Computed values

BaBiBrCa (space group R-3m), under uniaxial strain of -4.5% in the [1-100] direction; HSE06; computed smallest direct gap: 2.329 eV
ZrTa2NiSi4 (space group Pmm2), at 3 GPa; HSE06 (remark: doubtful); near-Fermi-level density of states (DOS, window half-width ≈ 0.2 eV): 0.306 states/eV per atom
C$_2$H$_{14}$F$_4$O$_5$SeZr (space group P-1); SevenNet-0+D3(BJ) (machine-learned potential); minimum optical phonon frequency ω$_{min}$ at the Γ point (imaginary modes negative): 37.14 cm-1
AgCo$_2$Ru$_2$ (space group I4mm), lattice fixed to that of Ru$_2$Co$_2$Cu; PBEsol; speed of sound (shear waves, polycrystal): 3.521 km s⁻¹; θ$_D$^el: 516.4 K
Tl3AsS3 (space group R3m), -0.8% biaxial strain in the (0001) plane; PBEsol; minimum optical phonon frequency ω$_{min}$ at the Γ point (imaginary modes negative): 25.62 cm-1
CoIr$_2$PdSi$_2$ (space group P3m1), -3% equibiaxial strain in (0001); HSEsol; near-Fermi-level density of states (DOS, window half-width ≈ 0.4 eV): 0.275 states/eV per atom; spin polarization ratio near the Fermi energy: -16.66 %; maximum site-projected spin moment: 2.105 μB
germanium disulphide (GeS$_2$) (space group P3$_1$21); r2SCAN+D3(BJ); enthalpy of formation: -0.38 eV atom⁻¹ [experiment: GeS2 (phase not stated): formation enthalpy -125.4 kJ/mol (298 K)]
AuPtSb$_2$ (space group P-3m1), lattice fixed to that of PtAuBi$_2$; PBEsol; computed E$_{gap}$: 0.00 eV
Pt$_2$SSe$_5$V (space group Cm); rev-vdW-DF2; a: 12.77 angstrom; b-axis lattice constant: 3.644 angstrom; c-axis lattice parameter: 8.121 angstrom; ρ: 7.804 g/cc; mean nearest-neighbour distance: 2.446 angstrom; ∠(a, c) of the conventional cell: 102.1 degrees
Si2HCl5 (space group P21/c), at 1 GPa; r2SCAN+D3(BJ); minimum optical phonon frequency ω$_{min}$ at the Γ point (imaginary modes negative): 19.80 cm-1
CCo$_2$Sc (space group P6$_2$22), under uniaxial strain of -1.2% in the [1-100] direction; r2SCAN; a: 4.669 angstrom; c-axis lattice parameter: 7.073 angstrom; ρ: 6.472 g/cc; mean nearest-neighbour distance: 2.044 angstrom; shortest bond length from Sc to its first coordination sphere: 2.612 angstrom; longest center-to-vertex distance in the Sc coordination polyhedron: 2.866 angstrom
Ag4WO5 (space group I4/m), +2% biaxial strain in the (001) plane, other dimensions held; r2SCAN; strain energy: 3.948 meV/atom; average of the two in-plane principal stresses (tension taken as positive): 2.377 GPa
Cu2HfP2 (space group P-3m1), -1% biaxial strain in the (0001) plane; PBEsol (remark: without LO-TO splitting); ω$_{max}$(Γ): 361 cm-1
Mg2HfZrSb4 (space group P2/m); LDA; near-Fermi-level density of states (DOS, window half-width ≈ 0.2 eV): 0.300 states/eV per atom
Pt5S3Se6Te (space group P3m1); r2SCAN+D3(BJ); enthalpy of formation: -0.44 eV atom⁻¹
Re$_2$S$_5$Te$_3$W$_2$ (space group P3m1), +2% equibiaxial strain in (0001); r2SCAN+D3(BJ); (0001) out-of-plane strain: -1.129 %
SrMg2Hg2 (space group I4/mmm), +2.4% biaxial strain in the (100) plane; PBEsol (remark: doubtful: the k-mesh, or the interpolation on it, may be too coarse); near-Fermi-level density of states (DOS, window half-width ≈ 0.2 eV): 0.548 states/eV per atom; strain energy: 0.858 meV/atom; average of the two in-plane principal stresses (tension taken as positive): -0.075 GPa
GeI$_3$ (space group R-3); BEEF-vdW; computed smallest direct gap: 2.065 eV
FeNi$_3$ (space group P6$_3$/mmc); LDA; near-Fermi-level density of states (DOS, window half-width ≈ 0.2 eV): 0.807 states/eV per atom; spin polarization ratio near the Fermi energy: -58.79 %; maximum site-projected spin moment: 2.682 μB; magneto-crystalline anisotropy energy per atom (positive values indicate an easy axis): 0.045 meV/atom; magnetocrystalline anisotropy energy density (positive for an easy axis): 0.706 MJ/m³; orbital magnetic moment of the most magnetic element: 0.041 μB [experiment: FeNi3 (Pm-3m): magnetic anisotropy constant -0.0025 MJ/m³ (slowly cooled, ordered); FeNi3 (phase not stated): ordered moment 2.97 μB (for Fe, ordered alloy, order about 0.9 assumed, neutron diffraction)]
Ba$_4$In$_3$Mg (space group R-3m); PET-OMat-S (machine-learned potential); VRH shear modulus G: 11.18 GPa; modulus of elasticity (Hill average): 28.63 GPa; single-crystal elastic constant C11: 44.09 GPa; single-crystal elastic constant C12: 13.08 GPa; single-crystal elastic constant C13: 8.04 GPa; single-crystal elastic constant C33: 49.45 GPa
L12 Pd$_3$V, +1% equibiaxial strain in (001); r2SCAN; ρ: 10.47 g/cc; mean nearest-neighbour distance: 2.738 angstrom; shortest bond length from V to its first coordination sphere: 2.738 angstrom; longest center-to-vertex distance in the V coordination polyhedron: 2.769 angstrom
stannite copper cadmium tin sulphide, under uniaxial strain of -1% in the [110] direction; PET-OMat-S (machine-learned potential); cell volume per atom: 21.6 Å³/atom
RuTi$_3$ (space group Fm-3m), under 10 GPa pressure; r2SCAN; cell volume per atom: 14.9 Å³/atom
As$_2$Ba$_2$Ni (space group I4/mmm); HSE06; maximum site-projected spin moment: 1.251 μB